3C-silicon carbide, Siᵢ, 3C polytype, charge +1, spin 1/2, about Cs symmetry, nucleus: Si with 4 C at 1.80 to 1.93 Å and 1 Si at 2.32 Å, 2.32 Å from the atom with the most spin | HSE06 (remark: this charge is never the stable one; the state is in doubt) | Voronoi atomic spin population ρ: 0.025 electrons | s-projected spin magnetization within the atom's PAW sphere: 0.004 electrons | local p-channel spin population (PAW-sphere projection): -0.002 electrons | atomic d spin population ρ_d (PAW sphere): 0.011 electrons
the reaction Al(CH3CH(CH2)CH3)2(dmap)* → Al(CH3CH(CH2)CH3)2* + dmap* on Al-terminated θ-CuAl2(001), dmap: 1-dimethylamino-2-propoxide | optB88-vdW//rev-vdW-DF2 (remark: the same calculation in rev-vdW-DF2 missed its lab check; the barrier may be too low, as DFT didn't follow the whole path; DFT didn't follow the whole path) | activation energy from the adsorbed reactant: 0.82 eV | E_a,app (from the gas-phase reactant): -1.15 eV
aqueous equilibrium [TiO2Cl(OH)]²⁻ + Cl⁻ + H2O + H⁺ ⇌ [TiOCl2(OH)2(H2O)]²⁻ | PBE0-D3(BJ)/SMD//B3LYP-D4 with 12 explicit outer waters (remark: not checked against measurements, and ωB97M-V/SMD's mean absolute error on binding constants is 1.8 log units; a species often fell apart among outer waters) | log_10 K (25 °C): 2.8
CoSi in P213, slip by [110] on (001), between atomic planes 1.28 Å apart | r2SCAN | Burgers vector magnitude of the slip: 6.198 Å
α-aluminum oxide, P(Al), defect charge +2, conc. 1E20 cm-3, w/o free-carrier scattering, directional avg. | r2SCAN + T-matrix and Boltzmann transport (remark: this method missed its lab check on dopants that give free carriers; the defect's scattering is probably a little low) | lattice thermal conductivity reduction at 300 K: 11 % | added lattice thermal resistivity Δ(1/κ_L) at 300 K: 3.1 m K/kW
bare TiN(100), F atom (bonded to Mo, and to Ti of the surface; one of 4 alike) of intact adsorbed MoF6, coverage 0.86 per nm² | r2SCAN ΔSCF on r2SCAN+rVV10 geometries (remark: its lab check passed, but had no case like this) | F 1s core-level binding energy relative to E_F (calibrated against one experimental peak): 684.42 eV
a free-standing (101) film of 8 cation layers cut from polar orthorhombic (Pca21) Hf0.5Zr0.5O2, polar axis c, Hf and Zr in alternate planes, with 1 H2O taken up on each face per 37 Å² cell | r2SCAN+rVV10 (remark: not checked against measurements; it may have no barrier to the lower form; only metastable) | effective coordination number in cation layer 1, counted from the positively polarized surface: 5.8 | effective coordination number in cation layer 2, counted from the positively polarized surface: 6.3 | effective coordination number in cation layer 3, counted from the positively polarized surface: 6.6 | effective coordination number in cation layer 4, counted from the positively polarized surface: 6.5 | effective coordination number in cation layer 5, counted from the positively polarized surface: 6.3 | effective coordination number in cation layer 6, counted from the positively polarized surface: 6.5
monoclinic hafnia in P2₁/c, No. 14, C(O)–Lu(Hf) pair, charge +2, at a 3-fold site of O, C1 symmetry, atom: the defect's C, with 2 O, 2 Hf and 1 Lu as neighbours | r2SCAN | maximum eigenvalue of the atom's 3×3 on-site Hessian block (all other atoms frozen): 34.1 eV/Å² | on-site force constant along the intermediate principal axis (all other atoms fixed): 24.1 eV/Å² | minimum principal value of the onsite force-constant tensor Φ_ii (all other atoms clamped): 9.84 eV/Å²
reaction Ta(N(CH3)2)3(NH2)* + H* → Ta(N(CH3)2)2(NH2)* + HN(CH3)2* on N-terminated ε-TaN(10-11) | RPBE//rev-vdW-DF2 | activation energy relative to the separately adsorbed reactants: 1.99 eV
gas-phase ion-pair formation e⁻ + Rh(acac)(cod) → Rh(cod)⁺ + acac⁻ + e⁻, acac: acetylacetonato, cod: 1,5-cyclooctadiene | B2GP-PLYP-D3(BJ)//ωB97X-D3(BJ) (remark: not checked against measurements) | thermodynamic threshold energy at 0 K: 7.65 eV
intact H₂ molecule in the interstitial space of amorphous In–Ga–Zn oxide (In/Ga/Zn = 2/1/3), averaged over sites adjacent to voids, E_F at the CBM, relative to H₂ gas | HSE06 (relaxed in HSE06) (remark: a learned potential made the glass; not checked against measurements) | energy to form the defect with net charge 0 and H₂ intact: 0.34 eV
F/Si(100), coverage 16.9 F nm⁻², adsorbed on the clean p(2×2) buckled-dimer reconstruction, reaction 1/2 F2(g) → F(surface), 1.18 nm² surface cell | RPBE//r2SCAN+rVV10 (remark: r2SCAN+rVV10 missed its lab check on metals; a rebuilt layer, which a real surface needn't reach) | mean energy change of the reaction on going from zero to this coverage: -3.93 eV | mean ΔE_rxn from 13.5 nm⁻² up to this coverage: -3.62 eV
Si₂₈B₆P₄O₇₅ model of BPSG with three B and two P for every 14 Si, one NH3 molecule, deepest energy well in a single cell, centered 2.18 Å from the closest atom of the undisturbed matrix, with a closest contact of 1.67 Å between N and B | PBE0-D3(BJ) on r2SCAN+rVV10 geometries (remark: not checked against measurements; the glass is a bond-switching model) | solution energy E_sol (gas-phase reference, negative = bound): -1.00 eV
the reaction Ir(cyclo[CCHCHCHCH])(CO)2* → Ir(CO)2* + cyclo[CCHCHCHCH]* on Al/Ir-terminated IrAl(110) | harmonic transition-state theory on rev-vdW-DF2 (remark: this method missed its lab check on barriers) | log10 k_fwd (s⁻¹) at 200 °C: 2.8 | log10 k_fwd (s⁻¹) at 300 °C: 4.6 | log10 k_fwd (s⁻¹) at 400 °C: 5.9 | log10 of the reverse rate constant in s⁻¹ at 300 °C, per site at unit coverages: 8.5
clean Si(001)-(2×1) with a single substitutional Sb in the top layer, at the nearest equivalent site not directly bonded to the reaction site, reaction Si2H6(g) → Si2H5* + H* (dissociative adsorption) at the two atoms of one dimer (bare Si and bare Si), 2.36 nm² surface cell | transition-state theory on HSE06-D3(BJ)//r2SCAN+rVV10 (remark: r2SCAN+rVV10 missed its lab check on barriers) | base-10 logarithm of the rate constant (s⁻¹) at 1000 °C, with the adsorbed state as the initial state: 10.9
low-density non-crystalline InGaZnO₄ (mass density 5.24 g/cm³), O atom (bonded to 1 In and 2 Zn; to 1 In and 3 Zn without the defect; 3.81 Å from the defect) at interstitial H (charge -1; as H on metal; nearest metals In at 1.9 Å, In at 2.1 Å, Ga at 3.1 Å, Zn at 3.3 Å and Zn at 3.5 Å) | r2SCAN (remark: such values missed their lab check; a learned potential made the glass; usually not the lowest form at this charge) | ¹⁷O quadrupole coupling constant (C_Q): 2.55 MHz | quadrupole asymmetry parameter η: 0.44
[ReO₂Cl₂(OH)(H₂O)] in water, distorted octahedral singlet complex | B3LYP-D4/C-PCM with no outer waters | max. harmonic vib. freq.: 3794 cm⁻¹
interstitial O in amorphous In-Ga oxide (In:Ga = 3:1), Fermi level at the conduction band minimum, against ½O2 | HSE06 (relaxed in HSE06) (remark: a learned potential made the glass; not checked against measurements, and a related check on crystals missed) | standard deviation of the formation energy over sites, charge state 0: 0.14 eV | standard deviation of the formation energy over sites, charge state -1: 0.23 eV | standard deviation of the formation energy over sites, charge state -2: 0.31 eV
hexagonal gallium nitride, F(N)–Hᵢ pair, charge +1, atom: Ga with 3 N at 1.89 to 1.91 Å and 1 F at 1.93 Å, 1.9 Å from the defect | r2SCAN ΔSCF (remark: such values missed their lab check, which had only other elements) | Ga 2p core-level binding energy shift from the defect-free crystal: 1.01 eV | initial-state contribution to the Ga 2p core-level shift relative to the perfect crystal: 0.90 eV | core-hole screening component of the gallium 2p XPS chemical shift vs. the defect-free crystal: 0.11 eV
gas-phase dissociation GaH2Me → GaHMe + H | r2SCAN-D4//ωB97X-D3(BJ) (remark: not checked against measurements) | bond dissociation energy (BDE) at 0 K: 3.31 eV
hexagonal lanthana in P3̄m1, No. 164, V(La), charge 0, spin 1/2, about C1 symmetry, nucleus: O with 4 La at 2.37 to 2.49 Å, 3.76 Å from the atom with the most spin | PBEsol on HSE06 geometries (remark: a lower, rearranged state exists; the state is in doubt) | ¹⁷O isotropic hyperfine coupling constant: -2.43 MHz | b(¹⁷O) in A∥ = a + 2b: -4.03 MHz | electric quadrupole interaction constant eQV_zz/h of O-17: -0.97 MHz | Voronoi atomic spin population ρ: 0.026 electrons
gas-phase reaction Zr(OMe)3(SMe) → Zr(OMe)3 + SMe | CCSD(T)//PBE0-D3(BJ) (remark: not checked against measurements) | enthalpy of bond dissociation at 298 K: 350.3 kJ/mol
Ru in P63/mmc, free-standing 0.41 nm thick (11-20) film, 3 atomic layers, 300 K, current along [0001] | RPBE on rescaled r2SCAN geometries (remark: not checked against measurements; functionals differ widely on its moments) | ballistic conductance per unit width: 6.14 G₀/nm | G_ballistic/A: 1.16 ×10¹⁵ S/m² | ballistic conductance per unit area normalised by its bulk value: 0.703 | bulk-normalized conductivity (CRTA, same τ as bulk): 0.409
pristine wurtzite ZnO(101̄0), ligand transfer O* + PCl3 → O-PCl2* + Cl*, which hands Cl to a top Zn atom (originally bonded to 3 O), 1.34 nm² surface cell | HSE06-D3(BJ)//r2SCAN+rVV10 (remark: not checked against measurements) | reaction energy relative to the separated reactants: -3.07 eV